First-principles data

O interstitial near the amorphous HfO₂/amorphous SiO₂ interface, 2.1 Å deep in a-HfO₂ from interface 2, coordination 1 Hf + 1 Si (q = 0), 2 Hf + 1 Si (q = -2)
functional: r²SCAN
remark: one site in one model; a metastable level in HSE06; the defect moves or rebonds away from this site; its depth differs with its charge; the same calculation in HSE06 missed its lab check
(0/-1) charge transition level above the VBM of amorphous HfO₂: 1.17 eV